DFT results

TiMn$_{8}$Ir$_{5}$ (Cmmm) by r²SCAN → formation energy per atom -0.48 eV/atom
ZrFeAl$_{4}$ (P4/mmm) by r²SCAN → formation energy per atom -0.40 eV/atom
ZnScInSe$_{4}$ (P2$_{1}$/c) by r²SCAN+rVV10 → formation energy per atom -1.18 eV/atom
TaMoCo4Zn2 (P4/mmm) by r²SCAN → formation energy per atom -0.09 eV/atom
Mo$_{2}$Mn$_{4}$Zn$_{3}$Ga$_{2}$Al$_{2}$B$_{2}$ (Cmmm) by r²SCAN → formation energy per atom -0.23 eV/atom
K$_{4}$CuSb$_{3}$ (I2$_{1}$2$_{1}$2$_{1}$) by r²SCAN → formation energy per atom -0.46 eV/atom
W$_{3}$SiN$_{6}$ (P$\bar{6}$2m) by r²SCAN → formation energy per atom -0.66 eV/atom
Bi2FeMoO7 (Cc) by r²SCAN+rVV10 → formation energy per atom -1.69 eV/atom
face-centered cubic Mg, no spin by r²SCAN → formation energy per atom 0.02 eV/atom
CoPt$_{2}$IrTe$_{6}$ (R3m) by r²SCAN+rVV10 → formation energy per atom -0.28 eV/atom
YGaO$_{2}$ (P2$_{1}$/m) by r²SCAN → formation energy per atom -2.81 eV/atom
GaSiAsO$_{5}$ (P2$_{1}$/c) by r²SCAN+rVV10 → formation energy per atom -2.14 eV/atom